First-principles data

Compound; Space group; Case; Method; Remark; Result; lab value
W2Se3Te; P3m1; -; rev-vdW-DF2; -; "computed widest gap in the density of states around E_F 0.827 eV; computed HOMO-LUMO gap 0.827 eV"; -
ilmenite CdSnO3; -; neutral Sn vacancy (V_{Sn}), 30-atom cell; HSE06@PBE; doubtful; computed widest gap in the density of states around E_F 0.346 eV; undoped CdSnO3 (ilmenite, R-3): band gap = 3.07 eV